| crystal | space group | case | method | remark | result |
|---|---|---|---|---|---|
| bcc elemental tantalum | - | -1% uniaxial deformation along [001] | DFT (PBEsol) | - | ρ0λ within the basal plane 4.171 10⁻¹⁶ Ω m²; c-axis resistivity scaling figure of merit (ρ0λ) 3.994 10⁻¹⁶ Ω m²; strain energy Es 0.931 meV per atom; tension-positive uniaxial stress -1.597 GPa |
| Zr₂S | P6₃/mmc | -0.75% uniaxial deformation along [0001] | r2SCAN meta-GGA | - | mean density of states in a window of roughly ±0.2 eV centred on EF 0.370 states/eV per atom; strain energy Es 0.735 meV per atom; tension-positive uniaxial stress -1.668 GPa |
| RbScGeBr₆ | P312 | - | r²SCAN+D3(BJ) | doubtful | hole conductivity effective mass (directional harmonic mean) 5.567 m0 |
| In₄Bi₃Se | I4̄2m | - | SevenNet-0 (machine-learned potential) | - | bulk modulus B 33 GPa |
| AuPAs | P3m1 | - | HSE06 hybrid DFT | - | V/N 18 Å³ per atom |
| NbRh₃Cd₂ | P4/mmm | - | r2SCAN meta-GGA | without LO-TO splitting | maximum zone-center phonon frequency (no LO-TO splitting) 217 cm-1 |
| HfNBr (hafnium nitride bromide) | P4/nmm | - | MGGAC | - | calculated energy band gap 3.0 eV |
| ZrTiTe4 | C2/m | +2.4% uniaxial strain along [100] | r²SCAN+D3(BJ) | without LO-TO splitting | maximum zone-center phonon frequency (no LO-TO splitting) 244 cm-1 |
| Mo₂Co₃Cu | P6̄m2 | - | MACE-MPA-0 (machine-learned potential) | - | lowest zone-centre optic mode frequency (negative when imaginary) 61.50 cm-1 |
| CaRu₂GeAs | I4mm | - | DFT (PBEsol) | - | enthalpy of formation -0.6 eV/atom |
| Mg₄Bi | P3̄m1 | - | DFT (PBEsol) | without LO-TO splitting | maximum zone-center phonon frequency (no LO-TO splitting) 255 cm-1 |
| La₂CuOsSi₆ | Amm2 | - | DFT (PBEsol) | - | bulk modulus B 116 GPa |
| Pt₄ZnCuAl₂ | Cmmm | - | HSE06 hybrid DFT | - | lowest zone-centre optic mode frequency (negative when imaginary) 34.94 cm-1 |
| ordered Ag₂Sn₀.₇₅Ge₀.₂₅ | P1 | - | DFT (PBEsol) | - | mean interatomic distance between germanium and its 12 nearest neighbouring atoms 2.963 Å |
| InGaTe₃ | Cmc2₁ | - | r²SCAN+D3(BJ)+SOC | - | calculated energy band gap 0.7 eV |
| K₃RbAg₂Sb₂ | Pm | - | r2SCAN meta-GGA | - | enthalpy of formation -0.5 eV/atom |
| CrAlS₃ | Cmc2₁ | - | r²SCAN+rVV10 | - | ρ 3.014 g/cm3; mean NN distance 2.267 Å; length of lattice vector a 3.596 Å; unit-cell edge length b 18.40 Å; cell parameter along the c axis 5.832 Å; first-shell ⟨d⟩ at the S site 2.360 Å |
| MoSi2-type Au₂Al | - | +1% biaxial (001) strain at constant perpendicular cell length | DFT (PBEsol) | - | lowest zone-centre optic mode frequency (negative when imaginary) 87.38 cm-1 |
| Ta2BeNb3 | R-3m | - | DFT (PBEsol) | - | V/N 17 Å³ per atom |
| AgMg₂AlSe₄ | I4̄2m | - | HSE06 hybrid DFT | - | calculated energy band gap 2.9 eV |
| Hf₃Rh₆Zn₂Ga | Immm | - | PET-OMAD-S (machine-learned potential) | - | lowest zone-centre optic mode frequency (negative when imaginary) 81.62 cm-1 |
| ZnAl₅ | P1̄ | - | DFT-LDA | doubtful: the cells may differ in a second way, such as a distortion that only some of them made, so their differences needn't come from the stated change | mean density of states in a window of roughly ±0.2 eV centred on EF 0.362 states/eV per atom |
| CsYTlInI₆ | R3 | - | evGW0@r²SCAN | - | calculated energy band gap 4.5 eV |
| Ag₂In | Cmcm | - | r2SCAN meta-GGA | - | electron-phonon coupling constant λ 0.332; electron mean free path at 300 K 16.76 nm |